When a neutral Al-on-Ca antisite (20-fold site) in Ca3Pt7Al2 (C2/m) (36-atom cell, from the pure elements) is calculated with DFT-r2SCAN, the formation energy is 2.48 eV.
When cobalt on the copper site (CoCu) (site 1 of 2) in PtNiCu<sub>2</sub> (I-4m2) (Co doping level: 6.25%) is calculated with DFT-PBEsol (remark: doubtful: the average over energy may be far from the value at the Fermi level itself, and can even change the other way), the density of states within about 0.4 eV of the Fermi level is 1.110 states/eV per atom.